Simulation summary

compound & system & functional & remark & anharmonic wavenumber estimated from a Morse potential [cm^-1] \\
\hline
hydroxylated (101) face of α-cristobalite SiO$_{2}$ with 4.9 OH nm⁻² present as single silanols & band of the O-H stretch of hydrogen-bonded OH bonded to Hf and Si (one mode per cell) at the reacting site before the step O-HfBr3* + H → O-HfBr2* + HBr (earlier: HfBr4 binds at O-H and loses Br as HBr), 1.6 nm² supercell & r²SCAN+rVV10 & such values missed their lab check in r2SCAN+rVV10; rough for a hydrogen-bonded group & 3296 \\